Q: What does DFT (PBEsol) give for YScIr (001) in Pnma (12.8 Å film)?
A: The vacuum work function is 3.05 eV.